Simulation summary

At the r²SCAN level, an O atom (bonded to 2 Ga and 1 Zn; 3.67 Å from the defect) at interstitial H (charge +1; as a hydroxyl; nearest metals Ga at 2.4 Å, In at 2.6 Å, Zn at 2.8 Å, Ga at 3.2 Å and Zn at 3.3 Å) in a-InGaZnO4 (low density, 4.75 g/cc) (remark: not checked against measurements; a learned potential made the glass; without the cell's charged background, about 0.2 eV higher per unit of positive charge; with the core hole its sign may differ) shows an initial-state O 1s binding-energy shift (relative to its element's mean in the defect-free film) of 0.11 eV and an initial-state O 1s binding-energy shift (relative to the same atom without the defect) of 0.38 eV.